Simulation summary

the Co + Se system (two neutral atoms in free space) (lowest electronic state found, unrestricted calculation) was studied in scalar-relativistic r2SCAN, where its twice the total spin projection (2S_z) at 0.6 Å equals 1, its twice the total spin projection (2S_z) at 0.7 Å equals 1, its twice the total spin projection (2S_z) at 0.8 Å equals 1, its twice the total spin projection (2S_z) at 0.9 Å equals 1, its twice the total spin projection (2S_z) at 1 Å equals 3 and its twice the total spin projection (2S_z) at 1.1 Å equals 3.